Relaxed structures from a DFT study of Ga on As's site near the interface of Al2O3 on In0.5Ga0.5As(110)

They can include metastable forms and reference structures, such as a clean host or a free molecule. Learned potentials proposed many of the starting structures, and made any amorphous part.

A periodic cell (Al120As107Ga61H8In48O180, charge -2), relaxed in HSE06:
524
Lattice="11.849 12.4576 0 -11.849 12.4576 0 0.4713 -0.3127 30.4117" pbc="T T T"
As 1.637 4.112 0.136
As 1.613 8.216 0.193
As -4.497 8.261 0.174
As 7.361 8.257 0.171
As 1.632 16.571 0.156
As 1.616 20.677 0.195
As -10.231 12.421 0.316
As 1.622 12.419 0.314
As -4.032 16.601 0.438
As 7.807 16.602 0.439
Ga 3.084 6.173 0.482
Ga 3.081 18.632 0.493
Ga -2.775 14.368 0.646
Ga 9.068 14.368 0.646
Ga -2.956 6.457 0.663
Ga -2.913 10.029 0.719
Ga 8.94 10.028 0.714
Ga -2.947 18.913 0.662
Ga -9.127 10.284 0.841
Ga 2.726 10.277 0.831
As -4.103 12.281 0.825
As 7.741 12.279 0.819
Ga -9.106 14.536 0.872
Ga 2.738 14.535 0.882
H -3.287 12.295 2.104
H 8.557 12.294 2.098
In 0.215 4.115 2.348
In 0.263 8.201 2.444
In 0.213 16.571 2.368
In 0.265 20.666 2.445
In -5.796 8.196 2.465
In 6.058 8.192 2.461
In -11.694 12.346 2.502
In 0.156 12.337 2.499
In -5.74 16.603 2.498
In 6.102 16.604 2.501
As -1.37 2.018 2.63
As 4.434 6.147 2.567
As -1.42 6.183 2.556
As -7.45 10.239 2.625
As -1.411 10.223 2.639
As 4.4 10.233 2.619
As -1.366 14.47 2.633
As -7.392 14.552 2.611
As 4.451 14.55 2.623
As -1.414 18.644 2.56
As 4.429 18.607 2.579
As -1.411 22.686 2.637
In -6.011 12.375 2.697
In 5.835 12.372 2.693
As 1.675 4.085 4.556
Ga 3.118 6.112 4.648
Ga -2.83 6.152 4.637
As -4.241 8.208 4.588
As 1.722 8.177 4.617
As 7.612 8.209 4.586
As -10.141 12.372 4.625
As 1.708 12.358 4.625
As -4.203 16.528 4.617
As 1.678 16.542 4.58
As 7.641 16.528 4.615
Ga -2.83 18.61 4.633
As 1.723 20.649 4.621
Ga -8.797 10.282 4.714
Ga -2.87 10.276 4.659
Ga 3.052 10.261 4.708
Ga 8.978 10.279 4.656
As -4.265 12.364 4.671
As 7.58 12.366 4.666
Ga -2.862 14.439 4.652
Ga 8.988 14.44 4.654
Ga -8.794 14.482 4.685
Ga 3.047 14.471 4.695
Ga 3.11 18.58 4.659
As -1.503 1.974 6.717
In 0.107 4.05 6.668
As -1.502 6.12 6.712
As 4.439 6.112 6.718
In -5.828 8.203 6.692
In 0.097 8.187 6.676
In 6.032 8.184 6.695
As -1.491 10.274 6.702
As 4.433 10.264 6.746
In 0.102 12.351 6.702
As -7.428 14.443 6.744
As -1.497 14.423 6.719
In -5.809 16.504 6.711
In 0.09 16.507 6.672
In 6.036 16.505 6.709
As -1.496 18.585 6.712
As 4.437 18.575 6.727
In 0.09 20.664 6.671
As -1.49 22.755 6.699
In 0.11 24.829 6.71
As -7.415 10.284 6.753
In -5.829 12.371 6.783
In 6.007 12.352 6.771
As 4.418 14.439 6.753
As 1.627 4.039 8.777
Ga -2.875 6.124 8.801
Ga 3.038 6.082 8.772
As -4.241 8.2 8.766
As 1.669 8.175 8.762
As 7.641 8.2 8.761
Ga 3.038 10.245 8.808
Ga -8.811 10.277 8.814
Ga -2.861 10.268 8.773
Ga 8.99 10.278 8.769
As -4.221 12.34 8.835
As 1.671 12.334 8.796
As 7.596 12.337 8.828
As -10.176 12.355 8.803
Ga -2.865 14.418 8.807
Ga 3.023 14.422 8.821
Ga 8.975 14.4 8.808
Ga -8.818 14.453 8.822
As -4.234 16.486 8.803
As 1.651 16.496 8.781
As 7.618 16.487 8.785
Ga -2.871 18.563 8.793
Ga 3.031 18.571 8.771
As 1.667 20.654 8.757
As 4.453 6.133 10.784
In 6.032 8.177 10.831
As -1.529 10.25 10.846
As 4.434 10.253 10.849
As 4.432 18.555 10.798
In 0.067 20.653 10.837
As -1.528 22.735 10.842
As -1.541 1.961 10.868
As -1.522 6.072 10.851
In -5.835 8.18 10.853
In 0.075 8.158 10.857
As -7.416 10.256 10.857
In 0.079 12.323 10.889
In 5.989 12.347 10.91
In -5.85 12.358 10.9
In 11.934 12.36 10.908
As -7.455 14.381 10.883
As -1.528 14.4 10.9
As 4.39 14.412 10.89
In -5.889 16.462 10.86
In 0.071 16.472 10.889
In 6.007 16.466 10.856
As -1.52 18.556 10.878
In 0.133 4.004 11.005
Ga 3.036 6.052 12.821
Ga 3.069 18.55 12.845
Ga -2.921 6.067 12.91
As 1.735 8.193 12.874
Ga -8.751 10.229 12.946
Ga 3.099 10.248 12.938
Ga -2.993 10.291 12.857
Ga 8.857 10.277 12.853
As 1.718 16.48 12.939
Ga -2.964 18.51 12.915
As 1.706 20.617 12.874
Ga 1.762 4.037 12.96
As -4.287 8.153 12.959
As 7.555 8.152 12.961
As -10.112 12.275 12.953
As 1.715 12.31 12.95
As 7.503 12.348 13.034
As -4.356 12.35 13.049
Ga -8.844 14.44 13.01
Ga -2.942 14.389 12.968
Ga 3.061 14.391 13.001
Ga 8.948 14.373 12.958
As -4.34 16.455 12.983
As 7.548 16.457 12.964
In -0.043 8.132 14.783
As -1.596 10.207 14.838
In -0.058 20.633 14.8
As -1.605 22.698 14.842
In -0.002 12.251 14.922
In 11.845 12.293 14.896
As -1.409 14.415 14.94
As -1.536 18.495 14.935
As -1.415 1.992 14.955
In 0.232 4.038 14.975
As -1.539 6.01 14.955
As 4.33 6.113 14.961
As -7.369 10.265 15.042
As 4.484 10.254 15.028
In 0.144 16.486 15.022
As 4.33 18.549 14.959
In -5.873 8.135 15.063
In 5.982 8.112 15.086
As 4.422 14.38 15.127
In -5.954 16.471 15.1
In 5.95 16.477 15.062
As -7.427 14.339 15.159
In 6.161 12.344 15.35
In -5.675 12.371 15.399
Ga 2.528 6.307 16.662
Ga 2.756 9.913 16.75
Ga 2.536 18.787 16.656
Ga -9.107 9.942 16.758
Ga -2.885 10.241 16.932
Ga 8.951 10.238 16.935
As -4.005 16.295 16.941
As 7.831 16.306 16.934
Ga -2.899 6.036 16.984
As -10.215 12.209 16.979
As 1.668 12.208 16.962
Ga -9.052 14.401 17.026
Ga 2.803 14.396 17.003
Ga -2.88 18.472 17.007
As 1.059 8.188 17.065
As 1.061 20.649 17.071
As -4.296 8.079 17.193
As 7.581 8.068 17.197
Ga -2.372 14.292 17.207
Ga 9.426 14.258 17.171
As 1.448 16.598 17.312
As 1.419 4.129 17.374
As 7.785 12.39 17.446
As -4.005 12.405 17.458
H -8.374 9.471 18.219
H 3.491 9.489 18.209
H 7.059 16.336 18.233
O 3.53 6.663 18.261
O -1.478 9.974 18.309
H -4.733 16.328 18.267
O 3.54 19.113 18.252
O -1.484 22.419 18.305
O -1.23 2.722 18.424
O -1.155 15.234 18.433
O -1.931 5.51 18.815
O -1.914 17.986 18.835
O -8.445 13.911 18.927
O 3.405 13.93 18.897
Al -0.639 4.313 18.958
Al -0.588 16.832 19.021
O -1.365 12.899 19.082
O 10.454 12.862 19.108
O -6.881 16.571 19.124
O 4.979 16.572 19.119
Al -0.82 11.327 19.219
Al 11.038 11.307 19.213
Al -9.732 12.598 19.315
Al 2.118 12.61 19.303
Al 3.789 5.365 19.392
Al 3.859 8 19.376
Al 3.817 17.831 19.396
Al 3.864 20.463 19.364
Al -4.778 8.48 19.636
Al 7.065 8.48 19.641
O -6.583 9.1 19.604
O 5.261 9.1 19.606
O -3.76 9.898 19.713
O 8.082 9.901 19.707
Al -2.079 9.119 19.756
O 0.831 11.191 19.777
Al -2.088 21.573 19.757
O 0.83 23.624 19.788
Al -0.72 1.778 19.934
O -3.054 7.678 19.87
Al -0.7 14.261 19.94
O -3.065 20.138 19.892
Al -7.839 15.192 19.982
Al 4.016 15.197 19.966
O -5.544 11.614 20.096
O 6.306 11.609 20.106
Al -2.835 6.042 20.238
O -8.589 11.273 20.231
O 3.262 11.296 20.227
O 2.803 16.608 20.217
Al -2.849 18.5 20.248
O 1.095 1.366 20.261
O 2.812 4.141 20.255
O 2.319 8.411 20.334
O 1.111 13.843 20.257
O 2.307 20.835 20.323
O 4.55 6.633 20.412
Al -6.93 10.64 20.397
Al 4.916 10.642 20.4
O -5.915 14.812 20.44
O 5.942 14.807 20.423
Al -5.627 16.534 20.378
Al 6.238 16.528 20.372
O 0.732 18.201 20.441
O 4.568 19.099 20.403
O -4.494 5.42 20.52
O 0.78 5.791 20.501
O -4.504 17.879 20.52
Al 1.946 10.132 20.553
Al 1.948 22.562 20.553
O -0.909 3.609 20.672
O -0.546 8.56 20.717
O -0.904 16.068 20.699
O -0.551 20.999 20.707
O 10.098 10.73 20.791
O -1.748 10.754 20.787
Al -3.718 11.243 20.766
Al 8.138 11.237 20.771
Al -5.513 13.186 20.773
Al 6.343 13.184 20.771
Al 0.846 7.456 20.936
Al 0.825 19.88 20.9
O -3.784 13.031 21.124
O 8.069 13.027 21.128
O -5.097 7.983 21.416
O 6.737 7.986 21.421
Al 1.688 4.671 21.499
Al 1.679 17.116 21.478
Al -5.939 6.399 21.553
Al 5.893 6.401 21.56
O -1.161 13.688 21.701
O 10.688 13.691 21.707
O -8.305 14.624 21.669
O 3.552 14.637 21.651
Al 1.848 1.824 21.775
Al 1.86 14.279 21.779
O -1.986 5.956 21.855
O -6.439 17.046 21.882
O 5.41 17.041 21.867
O -1.999 18.406 21.861
Al -0.638 9.973 21.99
Al -0.63 22.42 21.986
O -6.589 12.903 22.088
O 5.265 12.913 22.088
Al -1.576 4.228 22.201
O 1.226 9.994 22.167
O -6.835 10.22 22.156
O 5.006 10.229 22.164
Al -2.813 13.907 22.24
Al 9.037 13.91 22.242
Al -1.596 16.681 22.217
O 1.23 22.432 22.168
O -4.07 10.533 22.409
O 7.775 10.528 22.413
O 1.143 3.239 22.508
O 1.154 15.696 22.505
Al -5.351 9.282 22.568
Al 6.488 9.284 22.574
O -3.073 15.638 22.612
O 8.787 15.645 22.606
O 2.631 17.931 22.719
O 0.595 19.577 22.726
O 2.628 5.47 22.76
O 0.603 7.166 22.764
Al -1.191 7.191 22.99
O -10.418 12.998 22.958
O 1.431 12.996 22.952
Al -7.026 14.467 22.979
Al 4.827 14.477 22.968
Al -1.195 19.639 22.986
O 5.175 6.658 23.145
Al -0.361 12.909 23.058
Al 11.488 12.907 23.061
O 5.179 19.109 23.133
O -1.414 8.918 23.205
O -1.4 21.366 23.206
Al 4.331 5.078 23.332
O -0.782 11.273 23.311
O 11.071 11.268 23.306
Al -7.065 11.65 23.267
Al 4.786 11.664 23.273
Al 4.329 17.534 23.313
O -0.689 4.418 23.708
Al 1.977 9.702 23.733
O -2.888 12.935 23.72
O 8.964 12.935 23.721
O -0.69 16.865 23.709
Al 1.984 22.155 23.733
Al 1.981 6.668 23.935
O 2.912 8.232 23.875
O -5.378 14.478 23.875
O 6.482 14.496 23.864
Al 1.978 19.114 23.912
O 2.907 20.676 23.857
Al -3.871 11.429 23.956
Al 7.981 11.428 23.956
O -7.55 15.914 24.033
O 4.296 15.916 24.022
O -8.637 10.946 24.142
O 3.194 10.97 24.142
Al -4.22 15.804 24.103
Al 7.648 15.82 24.094
O -5.68 8.753 24.196
O 6.165 8.761 24.206
O -5.567 11.744 24.215
O 6.287 11.762 24.219
O -7.74 13.237 24.16
O 4.108 13.25 24.151
Al 0.491 3.029 24.287
Al 0.493 15.479 24.285
O -0.641 1.591 24.371
Al 4.547 7.684 24.417
O -0.645 14.047 24.368
Al 4.547 20.139 24.4
Al 2.369 13.032 24.477
Al -9.483 13.052 24.48
O -1.703 6.734 24.613
Al -1.116 10.075 24.609
O -1.706 19.183 24.608
Al -1.11 22.53 24.606
O -4.907 17.243 24.658
O 6.953 17.253 24.65
O 3.634 6.065 24.924
O 0.713 9.727 24.93
O 2.081 14.715 24.943
O 3.626 18.512 24.901
O 0.717 22.18 24.927
O 2.083 2.271 24.951
O -2.965 10.327 24.968
O 8.887 10.325 24.967
Al -5.795 13.213 25.247
Al 6.086 13.246 25.232
Al -2.314 13.781 25.225
Al 9.541 13.786 25.226
Al -0.59 17.818 25.247
Al -0.59 5.367 25.251
O -3.004 15.416 25.348
O 8.852 15.422 25.346
O 0.93 6.426 25.408
O 0.929 18.879 25.39
Al 3.711 15.267 25.547
Al -8.137 15.281 25.561
O 0.265 3.871 25.849
O 0.268 16.324 25.845
Al -5.278 8.523 25.911
Al 6.574 8.524 25.919
Al -8.525 11.058 25.982
Al 3.314 11.05 25.989
O -9.781 12.299 26.042
O 2.064 12.297 26.047
O -4.107 12.988 25.959
O 7.756 13 25.958
O -4.303 7.031 26.078
Al -2.553 7.051 26.144
O -7.009 8.192 26.124
O 4.845 8.19 26.143
O -4.302 19.485 26.078
Al -2.552 19.504 26.141
O 4.921 11.419 26.322
O -6.92 11.456 26.32
O -6.816 14.29 26.328
O 5.041 14.286 26.317
Al -4.981 17.789 26.292
Al 6.869 17.791 26.286
O -1.064 10.333 26.387
O -1.059 22.789 26.384
Al 3.805 5.641 26.649
Al 3.802 18.092 26.629
O 3.012 4.016 26.731
O -1.63 5.669 26.749
O 3.015 16.464 26.717
O -1.624 18.125 26.747
O 2.527 9.729 26.842
Al 0.664 9.966 26.782
Al -2.852 10.12 26.787
Al 9.002 10.118 26.787
O 2.534 22.193 26.833
Al 0.67 22.425 26.777
O -4.694 9.835 26.929
O 7.161 9.832 26.938
O -1.738 13.909 26.874
O 10.113 13.915 26.875
O 5.394 5.453 27.087
O 5.39 17.916 27.07
Al 1.202 19.296 27.136
Al 1.341 3.694 27.247
Al 1.202 6.842 27.151
Al -2.846 15.529 27.154
Al 9.004 15.531 27.154
Al 1.345 16.146 27.238
O -2.385 8.387 27.274
O -2.378 20.841 27.27
O 2.919 6.989 27.443
O 2.919 19.443 27.424
Al 3.757 8.591 27.524
O -4.1 16.782 27.483
O 7.744 16.781 27.479
Al 3.757 21.046 27.51
O 0.313 8.296 27.588
O 0.32 20.751 27.581
Al -6.082 10.745 27.691
Al 5.766 10.737 27.695
Al -3.918 12.824 27.719
Al 7.935 12.824 27.719
O 0.958 2.002 27.814
Al -10.076 12.807 27.819
Al 1.773 12.805 27.822
O 0.959 14.459 27.816
O 0.761 5.292 27.95
O 0.768 17.746 27.941
O -2.763 11.496 27.969
O 0.511 11.484 27.958
O 9.091 11.497 27.964
O 0.514 23.942 27.954
Al -6.875 13.684 28.07
Al 4.977 13.681 28.062
Al -0.747 1.884 28.246
O 3.407 13.037 28.246
Al -0.746 14.339 28.243
O -1.431 3.533 28.317
Al -0.975 5.232 28.338
O -5.552 12.352 28.285
O 6.298 12.35 28.275
O -8.444 13.037 28.252
O -3.783 14.467 28.274
O 8.067 14.467 28.274
O -1.429 15.989 28.312
Al -0.968 17.687 28.336
O -7.085 9.582 28.486
O 4.764 9.581 28.507
Al -1.177 8.268 28.614
Al -1.17 20.724 28.61
Al -1.117 11.501 28.776
Al 10.737 11.501 28.774
Al 6.967 15.79 28.848
Al -4.879 15.791 28.85
O -6.397 15.041 29.006
O 5.45 15.04 28.997
O -1.334 6.621 29.34
O -1.324 19.076 29.337
O -1.269 9.83 29.476
O -1.143 13.185 29.493
O 10.706 13.184 29.492
O -1.265 22.286 29.471
H 4.618 5.874 29.734
H 4.618 18.326 29.746
